We ran PBEsol ΔSCF on r2SCAN+rVV10 geometries on a surface Hf atom (bonded to 6 O, and to O of the adsorbate; 1.1 Å below the adsorbate-free surface's top heavy atom) beside intact adsorbed SiMe3(OMe) on bare monoclinic HfO2(-111) (coverage 0.76 per nm²) (remark: its lab check passed, but had no case like this; less sure for a transition metal in a compound) and found that its Hf 4f7/2 relative binding energy (substrate line set to zero) is 0.31 eV.

We ran DFT (PBEsol) on the band of the Si-O stretch of O bonded to Hf and Si (one mode per cell) at the reacting site after the step O-H* + O-Hf(OMe)3* → (O)2Hf(OMe)2* + MeOH (earlier: Hf(OMe)4 monomer binds at O-H and loses OMe as MeOH) on a-SiO₂ terminated by OH at an areal density of 4.1 nm⁻² (cell area 1.5 nm²) (remark: not checked against measurements; one small patch, and a learned potential made the glass; the product may have lower forms; rough, from few k-points) and found that its infrared intensity per cell, sum of the two in-plane polarizations is 1500 km/mol.

When the C_{O}–Mg_{Zr} center in monoclinic zirconia (charge 0, spin 1, on the O site with 3 Zr at a mean 2.09 Å, about C1 symmetry, nucleus: Zr with 6 O at 2.11 to 2.20 Å and 1 C at 2.36 Å, 2.36 Å from the atom with the most spin) is calculated with r2SCAN on HSE06 geometries (remark: the isotropic part is numerically unsure by about 3 MHz; the isotropic part lacks core polarization; in a test radical the isotropic part was over 25% off the all-electron value), the a_iso(⁹¹Zr) is -27.5 MHz.

We ran PBE0-D3(BJ)/SMD//B3LYP-D4 on rupture of the Si–O linkage of Si(OSiH₃)(OH)₂-OH (a molecular model of SiO₂) on attack by HF together with HCl in water (associative route in 1 M pre-associated etchant with 3 extra explicit solvent waters) (remark: this method missed its lab check) and found that its free energy of the pre-reaction complex with respect to the isolated reactants at 25 °C is 10.0 kJ/mol, its Gibbs activation energy ΔG‡ of TS1 measured from the separate reactants (3 H transfers with formation of the Si-F bond, 25 °C) is 60.6 kJ/mol, its free energy of intermediate 1 (adduct) at 25 °C with respect to the separated reactants is 24.0 kJ/mol, its G(INT2, adduct) − G(separated reactants) at 25 °C is 22.2 kJ/mol, its ΔG(isolated reactants → transition state 2) for cleavage of the Si–O bond at 25 °C is 27.3 kJ/mol and its Gibbs energy ΔG of the post-reactive complex relative to the reactants at infinite separation (25 °C) is -12.7 kJ/mol.

When the reaction H(g) + SiH3* → SiH2* + H2(g) (abstraction by a radical) at a surface Si atom on otherwise hydrogen-covered 4H-SiC(0001) (next to an H-covered Si atom, in-plane cell area 0.98 nm²) is calculated with RPBE//r2SCAN+rVV10 (remark: r2SCAN+rVV10 missed its lab check on barriers; no saddle was found), the max(E_j − E_i) over all states i and later states j of the reaction path, including the desorbed state is 0.00 eV.

We ran PBEsol ΔSCF on r2SCAN+rVV10 geometries on a Zr atom (in C9H17N2Zr; bonded to 2 N and 5 C, and to O of the surface) of the adsorbed product of the step O-H* + ZrCp(NMe2)3 → O-Zr(C5H5)(NMe2)2* + HNMe2 on Ta₂O₅ (amorphous, 4.7 surface OH per nm²) (at a coverage of 0.79/nm²) (remark: its lab check passed, but had no case like this; one small patch, and a learned potential made the glass; the surface is metastable, as it has a lower form; its calibration, in a metal, may not carry over; the product may have lower forms; less sure for a transition metal in a compound) and found that its BE(Zr 3d5/2) relative to E_vac of the surface prior to adsorption (single-line experimental calibration) is 185.32 eV.

When the band of the Si-B stretch of BH2 bonded to two Si (mixed with the wag of BH2 bonded to two Si; the higher in wavenumber of 2 such; one mode per cell) at the reacting site after the step BH3(g) + H* → BH2* + H2(g) (at a surface Si atom) on hydrogen-terminated Si(001) 2×1 surface (cell area 2.4 nm²) is calculated with DFT (PBEsol) (remark: not checked against measurements; other bonds also changed, which the equation doesn't show; the product may have lower forms), the IR band intensity per simulation cell (electric field along the surface normal) is 0.3 km/mol.

We ran DFT (r2SCAN) on an O atom (bonded to 2 Ga and 1 Zn; to 1 Ga and 2 Zn without the defect; 3.83 Å from the defect) at an O vacancy (charge +2; the missing O was bonded to 2 Ga and 1 Zn; nearest metals Ga at 2.0 Å, Ga at 2.1 Å, Zn at 2.1 Å, Ga at 2.2 Å and Ga at 3.2 Å) in amorphous Ga-Zn mixed oxide with a molar Ga-to-Zn ratio of 1:1 (remark: not checked against measurements; a learned potential made the glass; includes a lasting rearrangement of the glass; without the cell's charged background, about 0.2 eV higher per unit of positive charge; with the core hole its sign may differ) and found that its O 1s binding energy shift in the initial-state approximation, relative to the O mean in the pristine film is 0.20 eV and its initial-state contribution to the O 1s binding energy shift, referenced to the same atom with no defect present is 0.51 eV.